Calculated properties

formula & space group & system & theory & result & observed \\
\hline
monoclinic CoS$_{2}$Cl$_{2}$ & C2/m, #12 & - & r2SCAN+rVV10 & calculated widest gap in the density of states around E$_{F}$ 0.658 eV; calculated occupied-unoccupied gap 0.658 eV & - \\
Na2H4NiSe2O10 & P-1 & Cl substituting for O (site 4 of 5), 1 in 20 & DFT-HSE06 & calculated widest gap in the density of states around E$_{F}$ 2.202 eV; calculated occupied-unoccupied gap 1.859 eV; net spin magnetic moment per cell 5 μ_B; maximum spin magnetic moment on a single atom 1.782 μ_B & - \\
monoclinic calcium vanadium oxide (CaV$_{2}$O$_{6}$) & C2/m, #12 & - & r2SCAN0 & calculated widest gap in the density of states around E$_{F}$ 5.688 eV; calculated occupied-unoccupied gap 5.688 eV & - \\
orthorhombic SiSe$_{2}$ & Ibam, #72 & In$_{\mathrm{Si}}$, on 1 of 16 sublattice sites & r2SCAN+D3(BJ) & calculated widest gap in the density of states around E$_{F}$ 2.064 eV; calculated occupied-unoccupied gap 0.000 eV & undoped SiSe2 (phase not stated): band gap 2.4 eV \\
In2GaN3 & P-4m2 & - & DFT-HSE06 & calculated widest gap in the density of states around E$_{F}$ 1.010 eV; calculated occupied-unoccupied gap 1.010 eV & - \\
Mg2Zn2S3Te & P3m1 & - & DFT-HSE06 & calculated widest gap in the density of states around E$_{F}$ 1.135 eV; calculated occupied-unoccupied gap 1.135 eV & - \\
Hf2GeSiO8 & Cmm2 & - & r2SCAN+D3(BJ)-ATM & calculated widest gap in the density of states around E$_{F}$ 3.499 eV; calculated occupied-unoccupied gap 3.499 eV & - \\
monoclinic Al$_{2}$B$_{5}$N$_{7}$ & Cm, #8 & neutral V$_{\mathrm{B}}$ (site 2 of 3), supercell of 42 atoms & GW (G₀W₀@r2SCAN) & calculated widest gap in the density of states around E$_{F}$ 1.778 eV; calculated occupied-unoccupied gap 1.707 eV & - \\